Relaxed structures from a DFT study of F on N's site next to Mn on Ga's site in GaN (P63mc)

They can include metastable forms and reference structures, such as a clean host or a free molecule. Learned potentials proposed many of the starting structures, and made any amorphous part.

A periodic cell (FGa149MnN149, charge +2, net moment 4 μB), relaxed in HSE06:
300
Lattice="15.9242 0 0 -7.9621 13.7908 0 0 0 15.534" pbc="T T T"
Ga 12.741 1.842 0
Ga 6.364 1.854 0.001
Ga 9.551 1.851 0
Ga -1.61 4.56 0
Ga 1.606 4.554 0
Ga 4.787 4.585 0.001
Ga 11.141 4.597 -0.001
Ga -3.2 7.347 0.012
Ga 3.215 7.309 0.021
Ga 6.378 7.347 0
Ga 9.551 7.351 -0.001
Ga -4.819 10.118 0
Ga 4.825 10.11 0.013
Ga 7.966 10.114 0
Ga -3.215 12.905 0
Ga -0.026 12.922 0.022
Ga 3.206 12.915 0.014
Ga 6.371 12.872 0
Ga -0.002 7.104 0.073
Ga -1.811 10.238 0.073
N 0 1.84 1.949
N 3.184 1.839 1.949
N -1.589 4.604 1.949
N 1.593 4.599 1.948
N 11.15 4.6 1.95
N 0.006 7.358 1.946
N 9.558 7.357 1.95
N -4.77 10.113 1.949
N -1.587 10.118 1.947
N 1.621 10.131 1.894
N -6.369 12.872 1.949
N -3.183 12.871 1.948
N 6.367 1.841 1.952
N 9.556 1.842 1.952
N 12.743 1.844 1.951
N 4.778 4.595 1.952
N 7.963 4.598 1.95
N 3.191 7.347 1.961
N -3.18 7.358 1.955
N 6.373 7.355 1.951
N 4.791 10.115 1.957
N 7.968 10.114 1.951
N -0.005 12.882 1.961
N 3.193 12.883 1.957
N 6.372 12.873 1.95
Ga 1.591 0.919 2.589
Ga 4.776 0.927 2.592
Ga 7.962 0.939 2.598
Ga 11.151 0.935 2.596
Ga 14.333 0.921 2.59
Ga 0.001 3.673 2.592
Ga 3.19 3.674 2.592
Ga 6.373 3.68 2.592
Ga 9.555 3.682 2.59
Ga 12.737 3.679 2.593
Ga -1.608 6.428 2.61
Ga 1.615 6.423 2.612
Ga 4.793 6.427 2.598
Ga 7.966 6.434 2.59
Ga 11.14 6.432 2.593
Ga -3.2 9.185 2.61
Ga 0.013 9.202 2.565
Ga 3.218 9.184 2.591
Ga 6.384 9.19 2.596
Ga 9.554 9.192 2.593
Ga -4.781 11.956 2.592
Ga -1.592 11.979 2.612
Ga 1.599 11.987 2.591
Ga 4.786 11.958 2.596
Ga 7.963 11.953 2.59
N 1.593 0.92 4.539
N 4.778 0.92 4.541
N 7.963 0.922 4.545
N 11.147 0.922 4.544
N 14.332 0.92 4.54
N 0.001 3.679 4.539
N 3.185 3.679 4.54
N 6.371 3.679 4.542
N 9.556 3.68 4.54
N 12.742 3.681 4.541
N -1.587 6.441 4.547
N 1.593 6.438 4.548
N 4.78 6.436 4.545
N 7.964 6.437 4.54
N 11.15 6.438 4.541
N -3.179 9.197 4.547
N 0.01 9.2 4.51
N 3.184 9.197 4.534
N 6.372 9.194 4.544
N 9.558 9.195 4.541
N -4.776 11.953 4.539
N -1.591 11.952 4.548
N 1.594 11.951 4.535
N 4.778 11.953 4.543
N 7.962 11.952 4.54
Ga 0 1.837 5.177
Ga 3.183 1.839 5.177
Ga 6.369 1.842 5.18
Ga 9.556 1.844 5.181
Ga 12.742 1.84 5.18
Ga -1.591 4.593 5.18
Ga 1.593 4.591 5.181
Ga 4.779 4.595 5.18
Ga 7.964 4.598 5.178
Ga 11.147 4.597 5.179
Ga -3.188 7.354 5.183
Ga 0.004 7.36 5.179
Ga 3.192 7.355 5.18
Ga 6.375 7.355 5.181
Ga 9.554 7.356 5.179
Ga -4.78 10.118 5.18
Ga -1.586 10.115 5.18
Ga 1.599 10.117 5.18
Ga 4.784 10.117 5.179
Ga 7.964 10.115 5.18
Ga -6.371 12.873 5.177
Ga -3.19 12.876 5.181
Ga 0.003 12.879 5.181
Ga 3.191 12.876 5.179
Ga 6.372 12.873 5.179
N -0.001 1.839 7.129
N 3.184 1.839 7.128
N 6.369 1.839 7.131
N 9.555 1.84 7.132
N 12.739 1.839 7.131
N -1.592 4.597 7.13
N 1.592 4.596 7.13
N 4.777 4.597 7.13
N 7.962 4.598 7.129
N 11.147 4.598 7.13
N -3.186 7.355 7.131
N 0.001 7.362 7.134
N 3.187 7.357 7.131
N 6.37 7.356 7.132
N 9.555 7.356 7.129
N -4.778 10.115 7.13
N -1.587 10.112 7.135
N 1.592 10.113 7.135
N 4.776 10.114 7.131
N 7.962 10.114 7.131
N -6.371 12.871 7.129
N -3.186 12.872 7.13
N 0.002 12.873 7.131
N 3.184 12.871 7.131
N 6.368 12.871 7.131
Ga 1.591 0.919 7.763
Ga 4.776 0.923 7.763
Ga 7.962 0.925 7.764
Ga 11.147 0.922 7.765
Ga 14.331 0.919 7.765
Ga 0 3.674 7.764
Ga 3.186 3.675 7.763
Ga 6.371 3.679 7.764
Ga 9.554 3.679 7.765
Ga 12.737 3.676 7.764
Ga -1.597 6.432 7.757
Ga 1.598 6.431 7.757
Ga 4.782 6.434 7.764
Ga 7.963 6.435 7.765
Ga 11.143 6.434 7.764
Ga -3.191 9.193 7.757
Ga 0.003 9.196 7.772
Ga 3.191 9.193 7.764
Ga 6.371 9.193 7.765
Ga 9.552 9.193 7.764
Ga -4.781 11.954 7.764
Ga -1.594 11.96 7.757
Ga 1.594 11.958 7.764
Ga 4.778 11.953 7.767
Ga 7.961 11.953 7.765
N 1.59 0.919 9.717
N 4.775 0.921 9.717
N 7.961 0.92 9.719
N 11.145 0.918 9.721
N 14.329 0.917 9.718
N -0.002 3.675 9.718
N 3.185 3.676 9.717
N 6.37 3.678 9.716
N 9.553 3.678 9.718
N 12.736 3.676 9.717
N -1.599 6.43 9.715
N 1.597 6.429 9.715
N 4.777 6.435 9.718
N 7.961 6.435 9.718
N 11.145 6.435 9.718
N -3.194 9.192 9.715
N 3.187 9.192 9.726
N 6.367 9.193 9.721
N 9.551 9.193 9.717
N 4.773 11.95 9.725
N -4.78 11.952 9.718
N -1.596 11.96 9.716
N 1.591 11.956 9.726
N 7.959 11.952 9.718
N 0.001 9.195 9.755
Ga 3.181 1.837 10.348
Ga 6.367 1.842 10.349
Ga 12.739 1.837 10.35
Ga -1.597 4.585 10.347
Ga 1.594 4.584 10.347
Ga 4.778 4.594 10.349
Ga -0.001 7.321 10.313
Ga 3.191 7.348 10.347
Ga -3.193 7.351 10.345
Ga -4.79 10.116 10.347
Ga -1.622 10.13 10.313
Ga 1.617 10.128 10.33
Ga 7.96 10.114 10.35
Ga -3.196 12.88 10.347
Ga -0.004 12.881 10.348
Ga -0.002 1.834 10.35
Ga 9.553 1.842 10.352
Ga 7.961 4.597 10.351
Ga 11.144 4.595 10.35
Ga 6.371 7.353 10.351
Ga 9.551 7.354 10.35
Ga 4.785 10.114 10.356
Ga -6.375 12.872 10.35
Ga 3.189 12.878 10.356
Ga 6.369 12.871 10.353
N -0.004 1.835 12.306
N 3.18 1.836 12.303
N 6.365 1.84 12.303
N 9.552 1.839 12.307
N 12.737 1.836 12.305
N -1.594 4.593 12.305
N 1.59 4.592 12.305
N 4.775 4.593 12.303
N 7.961 4.597 12.305
N 11.146 4.597 12.305
N -0.002 7.334 12.305
N 3.183 7.346 12.31
N -3.186 7.355 12.306
N 6.368 7.353 12.307
N 9.554 7.355 12.305
N -4.782 10.114 12.305
N -1.612 10.122 12.305
N 1.598 10.117 12.349
N 4.771 10.108 12.319
N 7.959 10.114 12.304
N -6.375 12.87 12.306
N -3.191 12.872 12.305
N -0.008 12.875 12.31
N 3.177 12.869 12.319
N 6.362 12.868 12.309
Ga -0.016 9.185 12.632
Ga 1.588 0.918 12.939
Ga 4.773 0.926 12.934
Ga 7.957 0.935 12.941
Ga 11.145 0.928 12.941
Ga 14.328 0.917 12.94
Ga -0.003 3.668 12.937
Ga 3.188 3.671 12.934
Ga 6.37 3.678 12.938
Ga 9.551 3.68 12.94
Ga 12.732 3.672 12.935
Ga -1.612 6.42 12.927
Ga 1.605 6.417 12.928
Ga 4.788 6.424 12.941
Ga 7.962 6.433 12.94
Ga 11.138 6.431 12.939
Ga -3.209 9.186 12.927
Ga 3.207 9.167 12.943
Ga 6.376 9.188 12.941
Ga 9.546 9.191 12.935
Ga -4.787 11.955 12.937
Ga -1.603 11.973 12.928
Ga 1.58 11.985 12.943
Ga 4.776 11.952 12.948
Ga 7.958 11.951 12.94
N 1.591 0.919 14.893
N 4.776 0.928 14.89
N 7.951 0.94 14.895
N 11.147 0.937 14.894
N 14.327 0.918 14.895
N -0.002 3.677 14.895
N 3.191 3.673 14.89
N 6.373 3.68 14.892
N 9.554 3.682 14.893
N 12.732 3.677 14.89
N -1.604 6.431 14.888
N 1.602 6.429 14.888
N 4.789 6.416 14.895
N 7.966 6.434 14.893
N 11.15 6.438 14.894
F -0.097 9.138 14.862
N 3.232 9.132 14.926
N -3.196 9.187 14.888
N 6.385 9.186 14.894
N 9.55 9.188 14.89
N 4.766 11.946 14.903
N 7.958 11.95 14.895
N -4.779 11.951 14.895
N -1.594 11.964 14.888
N 1.562 12.024 14.927
Ga -0.003 1.83 15.532
Ga 3.18 1.836 15.532
Ga 7.963 4.598 15.532
Mn 1.805 10.236 15.525
Ga -6.379 12.874 15.532

A periodic cell (FGa149MnN149, charge +1, net moment 5 μB), relaxed in HSE06:
300
Lattice="15.9242 0 0 -7.9621 13.7908 0 0 0 15.534" pbc="T T T"
Ga 3.183 1.838 -0.001
Ga 6.37 1.845 0
Ga 9.553 1.845 0
Ga 12.74 1.838 -0.001
Mn 0 7.212 0.041
Ga -3.203 7.326 0.007
Ga 3.202 7.326 0.007
Ga 6.38 7.35 0.002
Ga 9.544 7.35 0.002
Ga -4.813 10.113 0.001
Ga 4.812 10.113 0.001
Ga 7.962 10.116 -0.001
Ga -6.376 12.875 -0.001
Ga -3.209 12.904 0.003
Ga 0 12.889 0.016
Ga 3.208 12.904 0.003
Ga 6.375 12.875 -0.001
Ga -1.803 10.238 0.083
Ga 1.802 10.237 0.082
N 0 1.84 1.949
N 4.778 4.596 1.949
N 11.146 4.596 1.949
N 3.185 1.837 1.951
N 6.369 1.838 1.951
N 9.554 1.838 1.951
N 12.739 1.837 1.951
N -1.595 4.6 1.95
N 1.594 4.6 1.95
N 7.962 4.597 1.951
N -3.189 7.354 1.958
N 3.188 7.354 1.958
N 6.371 7.356 1.953
N 9.552 7.356 1.953
N -4.775 10.112 1.951
N -1.592 10.118 1.959
N 1.592 10.118 1.959
N 4.774 10.112 1.951
N 7.962 10.114 1.95
N -6.37 12.871 1.95
N -3.183 12.871 1.952
N 0 12.872 1.96
N 3.183 12.871 1.952
N 6.369 12.871 1.95
N 0 7.366 2.061
Ga 1.59 0.922 2.587
Ga 4.775 0.926 2.592
Ga 7.962 0.93 2.594
Ga 11.148 0.926 2.592
Ga 14.333 0.922 2.587
Ga 0 3.682 2.583
Ga 3.184 3.679 2.587
Ga 6.369 3.68 2.587
Ga 9.554 3.68 2.587
Ga 12.74 3.679 2.587
Ga -1.594 6.435 2.61
Ga 1.593 6.435 2.61
Ga 4.782 6.431 2.591
Ga 7.962 6.434 2.59
Ga 11.141 6.431 2.591
Ga -3.201 9.177 2.61
Ga 0 9.182 2.617
Ga 3.2 9.177 2.61
Ga 6.373 9.191 2.591
Ga 9.55 9.191 2.591
Ga -4.781 11.954 2.591
Ga -1.593 11.972 2.615
Ga 1.592 11.972 2.614
Ga 4.781 11.954 2.591
Ga 7.962 11.953 2.589
N 1.592 0.919 4.539
N 4.778 0.919 4.542
N 7.962 0.92 4.543
N 11.146 0.919 4.542
N 14.331 0.919 4.539
N 0 3.678 4.539
N 3.186 3.676 4.539
N 6.37 3.677 4.539
N 9.554 3.677 4.539
N 12.737 3.676 4.539
N 4.78 6.436 4.542
N 7.962 6.435 4.541
N 11.144 6.436 4.542
N 6.369 9.195 4.541
N 9.554 9.195 4.541
N -4.778 11.952 4.541
N 4.777 11.952 4.541
N 7.962 11.952 4.54
N -1.601 6.433 4.564
N 1.6 6.433 4.564
N -3.184 9.196 4.551
N 0 9.211 4.562
N 3.183 9.196 4.551
N -1.594 11.954 4.553
N 1.593 11.954 4.553
Ga 0 1.84 5.173
Ga 3.183 1.84 5.175
Ga 6.368 1.842 5.178
Ga 9.555 1.842 5.178
Ga 12.74 1.84 5.175
Ga -1.594 4.592 5.18
Ga 1.593 4.592 5.18
Ga 4.777 4.595 5.175
Ga 7.962 4.597 5.176
Ga 11.146 4.595 5.175
Ga -3.19 7.35 5.186
Ga 0 7.354 5.174
Ga 3.19 7.35 5.186
Ga 6.371 7.354 5.177
Ga 9.552 7.354 5.177
Ga -4.782 10.116 5.18
Ga -1.595 10.117 5.195
Ga 1.594 10.117 5.195
Ga 4.781 10.116 5.18
Ga 7.962 10.115 5.177
Ga -6.372 12.873 5.176
Ga -3.192 12.876 5.182
Ga 0 12.878 5.186
Ga 3.191 12.876 5.182
Ga 6.371 12.873 5.176
N 0 1.837 7.126
N 3.184 1.838 7.128
N 6.369 1.839 7.13
N 9.554 1.839 7.13
N 12.739 1.838 7.128
N -1.593 4.593 7.132
N 1.593 4.593 7.132
N 4.778 4.596 7.128
N 7.962 4.596 7.129
N 11.145 4.596 7.128
N -3.19 7.356 7.136
N 0 7.358 7.137
N 3.189 7.356 7.136
N 6.371 7.356 7.129
N 9.553 7.356 7.129
N -4.781 10.115 7.13
N -1.594 10.115 7.148
N 1.593 10.115 7.148
N 4.78 10.115 7.131
N 7.962 10.114 7.129
N -6.37 12.871 7.129
N -3.187 12.873 7.132
N 0 12.874 7.135
N 3.187 12.873 7.132
N 6.37 12.871 7.129
Ga 1.591 0.92 7.763
Ga 4.775 0.923 7.765
Ga 7.962 0.925 7.767
Ga 11.148 0.923 7.765
Ga 14.332 0.92 7.763
Ga 0 3.673 7.762
Ga 3.187 3.676 7.763
Ga 6.37 3.679 7.764
Ga 9.554 3.679 7.764
Ga 12.737 3.676 7.763
Ga -1.596 6.431 7.757
Ga 1.595 6.431 7.757
Ga 4.782 6.432 7.764
Ga 7.962 6.435 7.763
Ga 11.141 6.432 7.764
Ga -3.194 9.192 7.762
Ga 0 9.191 7.771
Ga 3.194 9.192 7.762
Ga 6.372 9.193 7.764
Ga 9.551 9.193 7.764
Ga -4.781 11.954 7.766
Ga -1.595 11.96 7.764
Ga 1.595 11.96 7.764
Ga 4.78 11.954 7.766
Ga 7.962 11.953 7.764
N 1.592 0.919 9.716
N 4.777 0.921 9.718
N 7.962 0.921 9.72
N 11.146 0.921 9.718
N 14.331 0.919 9.716
N 0 3.674 9.712
N 3.189 3.675 9.714
N 6.37 3.677 9.717
N 9.553 3.677 9.717
N 12.735 3.675 9.714
N -1.599 6.43 9.714
N 1.598 6.43 9.714
N 4.781 6.433 9.715
N 7.962 6.435 9.716
N 11.142 6.433 9.715
N -3.195 9.194 9.716
N 3.194 9.194 9.716
N 6.371 9.193 9.718
N 9.552 9.193 9.718
N -4.779 11.953 9.72
N -1.595 11.961 9.72
N 1.594 11.961 9.72
N 4.778 11.953 9.72
N 7.962 11.952 9.718
N 0 9.193 9.75
Ga -1.595 4.585 10.345
Ga 1.594 4.585 10.345
Ga 0 7.321 10.325
Ga -3.193 7.35 10.344
Ga 3.193 7.35 10.344
Ga -1.619 10.127 10.315
Ga 1.618 10.127 10.315
Ga 0 1.837 10.352
Ga 3.183 1.839 10.351
Ga 6.369 1.842 10.353
Ga 9.555 1.842 10.353
Ga 12.741 1.839 10.351
Ga 4.778 4.595 10.353
Ga 7.962 4.597 10.352
Ga 11.145 4.595 10.353
Ga 6.372 7.353 10.351
Ga 9.552 7.353 10.351
Ga -4.788 10.115 10.352
Ga 4.787 10.115 10.352
Ga 7.962 10.114 10.351
Ga -6.373 12.874 10.352
Ga -3.193 12.879 10.352
Ga 0 12.879 10.351
Ga 3.192 12.879 10.352
Ga 6.372 12.874 10.352
N 0 1.836 12.305
N 3.184 1.836 12.304
N 6.37 1.838 12.307
N 9.554 1.838 12.307
N 12.739 1.836 12.304
N -1.593 4.586 12.292
N 1.593 4.586 12.292
N 4.777 4.596 12.306
N 7.962 4.596 12.305
N 11.147 4.596 12.306
N 0 7.337 12.316
N -3.195 7.359 12.293
N 3.194 7.359 12.293
N 6.372 7.355 12.304
N 9.552 7.355 12.304
N -4.779 10.115 12.309
N -1.606 10.121 12.305
N 1.606 10.121 12.305
N 4.778 10.115 12.309
N 7.962 10.115 12.305
N -6.37 12.871 12.307
N -3.186 12.871 12.309
N 0 12.871 12.311
N 3.186 12.871 12.309
N 6.369 12.871 12.307
Ga 0 9.191 12.631
Ga 1.591 0.921 12.941
Ga 4.775 0.926 12.938
Ga 7.962 0.928 12.942
Ga 11.149 0.926 12.938
Ga 14.332 0.92 12.942
Ga 0 3.676 12.94
Ga 3.185 3.674 12.941
Ga 6.37 3.679 12.942
Ga 9.554 3.679 12.942
Ga 12.738 3.674 12.941
Ga -1.625 6.413 12.942
Ga 1.625 6.413 12.942
Ga 4.785 6.433 12.943
Ga 7.962 6.434 12.941
Ga 11.139 6.433 12.943
Ga -3.202 9.182 12.93
Ga 3.201 9.182 12.93
Ga 6.375 9.19 12.937
Ga 9.548 9.19 12.937
Ga -4.783 11.954 12.941
Ga -1.596 11.969 12.933
Ga 1.595 11.969 12.933
Ga 4.782 11.954 12.941
Ga 7.962 11.953 12.941
F 0 9.383 14.848
N 1.592 0.918 14.895
N 4.78 0.924 14.892
N 7.962 0.916 14.897
N 11.143 0.924 14.892
N 14.331 0.918 14.895
N 0 3.68 14.894
N 3.199 3.66 14.893
N 6.373 3.676 14.894
N 9.55 3.676 14.894
N 12.725 3.66 14.893
N -1.696 6.388 14.853
N 1.695 6.388 14.853
N 4.802 6.436 14.895
N 7.962 6.433 14.894
N 11.122 6.437 14.895
N -3.189 9.186 14.891
N 3.188 9.186 14.891
N 6.376 9.19 14.892
N 9.547 9.19 14.892
N -4.776 11.95 14.898
N 4.775 11.95 14.898
N -1.594 11.967 14.894
N 1.593 11.967 14.894
N 7.962 11.951 14.895
Ga 0 1.843 15.53
Ga -1.611 4.587 15.526
Ga 1.61 4.586 15.526
Ga 4.78 4.595 15.529
Ga 7.962 4.597 15.532
Ga 11.143 4.595 15.529

A periodic cell (FGa149MnN149, charge -1, net moment 5 μB), relaxed in HSE06:
300
Lattice="15.9242 0 0 -7.9621 13.7908 0 0 0 15.534" pbc="T T T"
Ga 0 1.835 0.001
Ga 3.192 1.824 0.005
Ga 6.368 1.842 0.002
Ga 9.556 1.843 0.001
Ga 12.737 1.831 0.002
Ga 1.611 4.575 0.001
Ga 7.963 4.602 0.002
Ga 6.371 7.359 0.004
Ga 9.557 7.36 0.004
Ga -4.731 10.109 0.007
Ga 4.763 10.113 0.012
Ga 7.971 10.112 0.004
Ga -6.366 12.864 0.006
Ga -3.178 12.863 0.01
Ga -0.01 12.876 0.001
Ga 3.181 12.864 0
Ga 6.37 12.868 0.004
Mn -0.019 7.325 0.053
Ga -1.387 10.089 0.059
Ga 1.472 10.142 0.055
N 0 1.836 1.956
N 3.184 1.836 1.96
N 6.369 1.843 1.957
N 9.555 1.843 1.956
N 12.74 1.837 1.956
N -1.594 4.599 1.953
N 1.595 4.591 1.964
N 4.777 4.597 1.954
N 7.963 4.599 1.957
N 11.147 4.598 1.953
N -3.187 7.357 1.961
N 3.187 7.355 1.961
N 6.373 7.357 1.959
N 9.553 7.357 1.959
N -4.779 10.114 1.962
N -1.616 10.136 2.042
N 1.597 10.122 2.011
N 4.783 10.116 1.967
N 7.964 10.114 1.958
N -6.37 12.87 1.96
N -3.189 12.88 1.965
N -0.001 12.878 1.962
N 3.183 12.873 1.956
N 6.37 12.871 1.958
N 0 7.366 2.094
Ga 1.592 0.919 2.591
Ga 4.776 0.923 2.594
Ga 7.962 0.924 2.589
Ga 11.147 0.921 2.588
Ga 14.333 0.919 2.59
Ga -0.001 3.681 2.584
Ga 3.184 3.677 2.59
Ga 6.368 3.681 2.589
Ga 9.556 3.681 2.588
Ga 12.742 3.68 2.584
Ga -1.592 6.441 2.608
Ga 1.591 6.438 2.603
Ga 4.775 6.438 2.585
Ga 7.963 6.438 2.592
Ga 11.15 6.439 2.586
Ga -3.187 9.196 2.603
Ga -0.015 9.203 2.625
Ga 3.187 9.191 2.595
Ga 6.372 9.195 2.592
Ga 9.557 9.196 2.59
Ga -4.775 11.951 2.594
Ga -1.599 11.963 2.611
Ga 1.59 11.961 2.607
Ga 4.776 11.952 2.591
Ga 7.963 11.951 2.593
N 1.593 0.918 4.547
N 4.778 0.923 4.549
N 7.962 0.927 4.545
N 11.146 0.922 4.543
N 14.332 0.918 4.545
N -0.001 3.673 4.542
N 3.19 3.674 4.546
N 6.371 3.679 4.545
N 9.554 3.679 4.544
N 12.736 3.674 4.54
N 4.784 6.434 4.542
N 7.962 6.436 4.547
N 11.141 6.434 4.543
N 6.374 9.194 4.547
N 9.552 9.194 4.547
N -4.779 11.953 4.55
N 4.779 11.955 4.545
N 7.962 11.952 4.548
N -1.606 6.427 4.569
N 1.604 6.426 4.566
N -3.194 9.191 4.564
N 0 9.206 4.589
N 3.19 9.194 4.555
N -1.595 11.968 4.567
N 1.594 11.963 4.56
Ga 0 1.838 5.178
Ga 3.185 1.839 5.181
Ga 6.369 1.842 5.181
Ga 9.555 1.842 5.178
Ga 12.739 1.839 5.176
Ga -1.595 4.589 5.177
Ga 1.594 4.59 5.176
Ga 4.778 4.598 5.179
Ga 7.962 4.598 5.18
Ga 11.147 4.597 5.176
Ga -3.193 7.353 5.182
Ga 0.001 7.353 5.166
Ga 3.191 7.352 5.177
Ga 6.37 7.355 5.18
Ga 9.554 7.356 5.179
Ga -4.781 10.114 5.183
Ga -1.598 10.119 5.182
Ga 1.596 10.117 5.184
Ga 4.782 10.114 5.176
Ga 7.963 10.113 5.182
Ga -6.37 12.871 5.182
Ga -3.189 12.877 5.186
Ga -0.001 12.881 5.183
Ga 3.19 12.877 5.179
Ga 6.371 12.871 5.181
N 0.001 1.832 7.132
N 3.185 1.835 7.135
N 6.369 1.841 7.135
N 9.555 1.841 7.133
N 12.74 1.836 7.13
N -1.594 4.582 7.127
N 1.594 4.584 7.128
N 4.778 4.596 7.134
N 7.962 4.597 7.135
N 11.146 4.595 7.131
N 0 7.348 7.132
N -3.195 7.354 7.132
N 3.194 7.352 7.127
N 6.371 7.356 7.135
N 9.552 7.356 7.135
N -4.783 10.116 7.137
N -1.597 10.117 7.141
N 1.599 10.118 7.141
N 4.787 10.117 7.129
N 7.963 10.113 7.137
N -6.37 12.87 7.137
N -3.19 12.875 7.139
N -0.002 12.881 7.134
N 3.193 12.877 7.13
N 6.372 12.87 7.135
Ga -1.602 6.425 7.741
Ga 1.602 6.426 7.743
Ga 1.593 0.917 7.771
Ga 4.777 0.921 7.773
Ga 7.962 0.925 7.772
Ga 11.148 0.922 7.769
Ga 14.332 0.918 7.769
Ga 0.001 3.671 7.764
Ga 3.187 3.674 7.769
Ga 6.369 3.679 7.772
Ga 9.554 3.679 7.77
Ga 12.737 3.673 7.766
Ga 4.78 6.434 7.772
Ga 7.961 6.436 7.772
Ga 11.142 6.433 7.77
Ga -3.192 9.192 7.759
Ga 0 9.191 7.751
Ga 3.198 9.19 7.75
Ga 6.372 9.194 7.773
Ga 9.554 9.193 7.774
Ga -4.779 11.951 7.775
Ga -1.594 11.959 7.761
Ga 1.595 11.965 7.75
Ga 4.78 11.951 7.77
Ga 7.963 11.951 7.773
N 1.594 0.915 9.723
N 4.78 0.918 9.725
N 7.961 0.925 9.724
N 11.147 0.922 9.721
N 14.332 0.916 9.722
N 0.001 3.67 9.714
N 3.191 3.67 9.719
N 6.369 3.679 9.725
N 9.553 3.679 9.723
N 12.732 3.67 9.717
N -1.617 6.414 9.684
N 1.612 6.417 9.689
N 4.778 6.435 9.724
N 7.961 6.436 9.724
N 11.141 6.433 9.72
N -3.192 9.191 9.71
N 0.004 9.187 9.719
N 3.205 9.187 9.695
N 6.373 9.194 9.726
N 9.556 9.193 9.728
N -4.775 11.949 9.728
N 4.778 11.949 9.724
N 7.964 11.95 9.726
N -1.592 11.961 9.712
N 1.595 11.977 9.694
Ga -1.596 4.583 10.347
Ga -0.004 7.298 10.272
Ga -3.188 7.352 10.349
Ga -1.61 10.123 10.312
Ga 1.63 10.136 10.278
Ga 0.001 1.835 10.36
Ga 3.187 1.835 10.363
Ga 6.369 1.841 10.363
Ga 9.555 1.841 10.361
Ga 12.739 1.836 10.36
Ga 1.596 4.586 10.353
Ga 4.775 4.598 10.364
Ga 7.961 4.598 10.362
Ga 11.147 4.596 10.361
Ga 3.182 7.357 10.358
Ga 6.368 7.355 10.364
Ga 9.553 7.354 10.364
Ga -4.775 10.11 10.369
Ga 4.78 10.11 10.367
Ga 7.964 10.111 10.366
Ga -6.367 12.868 10.364
Ga -3.184 12.872 10.365
Ga 0 12.876 10.354
Ga 3.189 12.876 10.356
Ga 6.371 12.869 10.362
N -0.017 7.279 12.198
N 1.628 10.152 12.21
N 0.002 1.828 12.311
N 3.189 1.829 12.312
N 6.369 1.841 12.314
N 9.555 1.841 12.312
N 12.738 1.831 12.31
N -1.596 4.572 12.291
N 1.594 4.578 12.296
N 4.773 4.601 12.315
N 7.961 4.599 12.314
N 11.148 4.598 12.312
N -3.191 7.361 12.293
N 3.175 7.369 12.306
N 6.367 7.357 12.314
N 9.553 7.356 12.314
N -4.76 10.108 12.321
N -1.587 10.114 12.284
N 4.772 10.11 12.319
N 7.967 10.11 12.318
N -6.365 12.865 12.315
N -3.176 12.862 12.314
N -0.002 12.875 12.305
N 3.187 12.874 12.308
N 6.371 12.866 12.313
Ga 0.03 9.156 12.559
Ga 14.332 0.915 12.949
Ga 0.002 3.673 12.946
Ga 12.74 3.671 12.95
Ga -1.609 6.415 12.928
Ga 1.59 11.954 12.933
Ga 1.595 0.914 12.952
Ga 4.78 0.912 12.954
Ga 7.961 0.922 12.951
Ga 11.146 0.918 12.95
Ga 3.183 3.672 12.953
Ga 6.366 3.682 12.952
Ga 9.555 3.681 12.95
Ga 1.59 6.422 12.96
Ga 4.764 6.445 12.954
Ga 7.96 6.439 12.952
Ga 11.151 6.44 12.953
Ga -3.163 9.186 12.977
Ga 3.162 9.203 12.976
Ga 6.367 9.195 12.956
Ga 9.565 9.194 12.956
Ga -4.769 11.947 12.957
Ga -1.582 11.948 12.971
Ga 4.776 11.949 12.952
Ga 7.965 11.949 12.952
F 0.776 8.684 14.217
N -1.676 6.384 14.843
N 1.593 0.91 14.904
N 4.782 0.913 14.904
N 7.964 0.929 14.902
N 11.143 0.914 14.902
N 14.331 0.913 14.901
N 3.204 3.643 14.902
N 0 3.664 14.898
N 6.372 3.682 14.903
N 9.555 3.682 14.902
N 12.729 3.657 14.9
N 1.685 6.34 14.875
N 4.792 6.445 14.903
N 7.964 6.441 14.903
N 11.136 6.444 14.903
N -3.12 9.212 14.921
N 3.161 9.232 14.938
N 6.372 9.201 14.908
N 9.573 9.2 14.907
N -4.774 11.951 14.907
N -1.598 11.97 14.909
N 1.586 11.963 14.885
N 4.779 11.954 14.904
N 7.964 11.951 14.904
Ga -1.599 4.598 15.523
Ga 4.772 4.603 15.531
Ga 11.153 4.604 15.531
Ga -3.169 7.362 15.531
Ga 3.167 7.356 15.527
